Calculations on bulk non-polar orthorhombic (Pbcn) ZrO2 with r2SCAN+rVV10 (remark: not checked against measurements; the Pbcn crystal isn't quite a minimum) yield a volume per cation of 36.59 Å³ and an energy with respect to the bulk monoclinic (P21/c) phase of 142.5 meV per cation.